formula & case & method & remark & isotropic HFCC of ²⁹Si [MHz] & b(²⁹Si) (A∥ = a + 2b) [MHz] \\
\hline
diamond cubic Si & substitutional silver dopant, charge -2, spin 1/2, about C1 symmetry, nucleus: Si with 3 Si at 2.32 to 2.36 Å and 1 Ag at 2.44 Å, with the most spin & DFT-HSE06 & the isotropic part lacks core polarization & -204 & -30.7 \\